Simulation summary

* the gas-phase ion-pair formation e⁻ + ZnH(OMe) → Zn(OMe)⁺ + H⁻ + e⁻: B2GP-PLYP-D3(BJ)//ωB97X-D3(BJ) (remark: not checked against measurements) reaction threshold energy from thermochemistry at 0 K 11.20 eV